First-principles data

When SrPbBr4 (P4/mmm) is calculated with PET-OMAD-S (machine-learned potential), the single-crystal elastic constant C44 is 6.97 GPa, the maximum zone-centre vibrational frequency of the computational cell is 127.9 cm-1, the polycrystalline Poisson's ratio ν (Hill average) is 0.343, the longitudinal wave velocity of the polycrystalline aggregate is 3.040 km s⁻¹, the polycrystalline shear wave velocity is 1.485 km s⁻¹ and the Debye temperature from elastic constants is 156.1 K.
We ran PET-OMat-S (machine-learned potential) on Al2PdNi3Mg2 (#107) and found that its polycrystalline shear wave velocity is 2.740 km s⁻¹ and its Debye temperature from elastic constants is 382.4 K.
We ran HSE06 on SnRuCoMn (#47) (remark: doubtful) and found that its lowest zone-center optical phonon frequency (negative if imaginary) is 112.3 cm-1.
When ScBa2O3Cl (#129) is calculated with PBEsol, the static εr is 18.0.
We ran r2SCAN on Ti2N (#63) and found that its electrical resistivity at 300 K is 17.6 uOhm cm.
We ran BEEF-vdW on Al3NiIr2Ti3 (#189) and found that its lowest zone-center optical phonon frequency (negative if imaginary) is 95.09 cm-1.
We ran PBEsol on Sc2OS (#166) (remark: doubtful) and found that its Drude plasma energy ħω_p along the c axis is 1.207 eV and its ρ × λ parallel to the c axis is 108.2 10⁻¹⁶ Ω m².
When ZrCu2As2 (#164) is calculated with LDA, the volume per atom is 16.3 Å³ per atom.
We ran SevenNet-0 (machine-learned potential) on W2AlC (Cm) and found that its maximum zone-centre vibrational frequency of the computational cell is 624.5 cm-1.
When Cs2PoBrCl5 (#107) (+1% biaxial strain in the (100) plane) is calculated with PBEsol, the volume per atom is 33.7 Å³ per atom.
We ran vdW-DF3-opt1 on GaZn2CuBa (#44) (remark: doubtful: it includes the strain energy of another functional's geometry) and found that its E_form is -0.23 eV atom⁻¹.
We ran TM on Y4Te3Se4 (C2/m) and found that its calculated energy band gap is 1.40 eV.